DFT results

Calculations on CuInHfS3 (P21/m) with r2SCAN yield a single-crystal elastic constant C11 of 46.6 GPa, a single-crystal elastic constant C12 of 23.2 GPa, a single-crystal elastic constant C13 of 33.3 GPa, a single-crystal elastic constant C22 of 112 GPa, a single-crystal elastic constant C23 of 23.8 GPa and a single-crystal elastic constant C33 of 79.6 GPa. With r2SCAN, we obtain for Ba2TiRuO6 (Fm-3m, #225) a single-crystal elastic constant C11 of 319 GPa, a single-crystal elastic constant C12 of 116 GPa and a single-crystal elastic constant C44 of 109 GPa. Calculations on Mg2ZnO3 (Cc) with r2SCAN yield a single-crystal elastic constant C44 of 40.4 GPa, a single-crystal elastic constant C55 of 41.2 GPa, a single-crystal elastic constant C66 of 59.8 GPa, a single-crystal elastic constant C15 of 26.6 GPa, a single-crystal elastic constant C25 of -27.4 GPa and a single-crystal elastic constant C35 of -0.6 GPa. With r2SCAN, we obtain for GaPOSe3 (P1) a single-crystal elastic constant C11 of 46.6 GPa, a single-crystal elastic constant C12 of 3.7 GPa, a single-crystal elastic constant C13 of 25.0 GPa, a single-crystal elastic constant C22 of 40.3 GPa, a single-crystal elastic constant C23 of 22.4 GPa and a single-crystal elastic constant C33 of 47.8 GPa. With r²SCAN+rVV10, we obtain for AgPdSbSe3 (P212121, #19) a single-crystal elastic constant C44 of 14.1 GPa, a single-crystal elastic constant C55 of 14.5 GPa and a single-crystal elastic constant C66 of 20.7 GPa. With r2SCAN, we obtain for Y2Bi2O7 (P21) a single-crystal elastic constant C44 of 54.9 GPa, a single-crystal elastic constant C55 of 56.8 GPa, a single-crystal elastic constant C66 of 43.4 GPa, a single-crystal elastic constant C15 of -8.4 GPa, a single-crystal elastic constant C25 of 1.6 GPa and a single-crystal elastic constant C35 of 5.0 GPa. With r2SCAN, we obtain for Ta3Au2 (I4/mmm, #139) a single-crystal elastic constant C11 of 274 GPa, a single-crystal elastic constant C12 of 206 GPa, a single-crystal elastic constant C13 of 161 GPa, a single-crystal elastic constant C33 of 298 GPa, a single-crystal elastic constant C44 of 86.9 GPa and a single-crystal elastic constant C66 of 127 GPa. Calculations on La3Al2Sn4 (C2/m, #12) with r2SCAN yield a single-crystal elastic constant C44 of 17.3 GPa, a single-crystal elastic constant C55 of 19.1 GPa, a single-crystal elastic constant C66 of 41.8 GPa, a single-crystal elastic constant C15 of 5.5 GPa, a single-crystal elastic constant C25 of 0.0 GPa and a single-crystal elastic constant C35 of -9.4 GPa. Calculations on Fe5Co2 (P-1, #2) with r2SCAN yield a single-crystal elastic constant C44 of 119 GPa, a single-crystal elastic constant C55 of 89.0 GPa, a single-crystal elastic constant C66 of 90.9 GPa, a single-crystal elastic constant C14 of 2.0 GPa, a single-crystal elastic constant C15 of -3.0 GPa and a single-crystal elastic constant C16 of 1.8 GPa. With r²SCAN+rVV10, we obtain for SrCuSbTe3 (P21/m) a single-crystal elastic constant C11 of 48.0 GPa, a single-crystal elastic constant C12 of 27.6 GPa, a single-crystal elastic constant C13 of 29.1 GPa, a single-crystal elastic constant C22 of 85.4 GPa, a single-crystal elastic constant C23 of 17.7 GPa and a single-crystal elastic constant C33 of 66.0 GPa. Calculations on V2W3Mo (C2/m, #12) with r2SCAN yield a single-crystal elastic constant C44 of 95.4 GPa, a single-crystal elastic constant C55 of 95.3 GPa, a single-crystal elastic constant C66 of 86.7 GPa, a single-crystal elastic constant C15 of -21.7 GPa, a single-crystal elastic constant C25 of -1.4 GPa and a single-crystal elastic constant C35 of 22.3 GPa. Calculations on ScTaS4 (P2/m, #10) with r²SCAN+rVV10 yield a single-crystal elastic constant C44 of 12.1 GPa, a single-crystal elastic constant C55 of 12.5 GPa, a single-crystal elastic constant C66 of 59.4 GPa, a single-crystal elastic constant C15 of 2.8 GPa, a single-crystal elastic constant C25 of -3.2 GPa and a single-crystal elastic constant C35 of -0.3 GPa. Calculations on bromobenzeneboronic acid (P-1, #2) with r²SCAN+rVV10 yield a single-crystal elastic constant C24 of -3.5 GPa, a single-crystal elastic constant C25 of 0.6 GPa, a single-crystal elastic constant C26 of 1.2 GPa, a single-crystal elastic constant C34 of -3.5 GPa, a single-crystal elastic constant C35 of 3.1 GPa and a single-crystal elastic constant C36 of -2.5 GPa. With r2SCAN, we obtain for GdY3O6 (C2, #5) a single-crystal elastic constant C11 of 236 GPa, a single-crystal elastic constant C12 of 111 GPa, a single-crystal elastic constant C13 of 92.6 GPa, a single-crystal elastic constant C22 of 218 GPa, a single-crystal elastic constant C23 of 111 GPa and a single-crystal elastic constant C33 of 236 GPa. With r2SCAN, we obtain for TaW3 (P2/m, #10) a single-crystal elastic constant C44 of 131 GPa, a single-crystal elastic constant C55 of 140 GPa, a single-crystal elastic constant C66 of 138 GPa, a single-crystal elastic constant C15 of 2.2 GPa, a single-crystal elastic constant C25 of 15.3 GPa and a single-crystal elastic constant C35 of -14.7 GPa. With r²SCAN+U, we obtain for CoFeO(BO3) warwickite (Pnma, #62) a single-crystal elastic constant C44 of 46.5 GPa, a single-crystal elastic constant C55 of 91.7 GPa and a single-crystal elastic constant C66 of 46.1 GPa.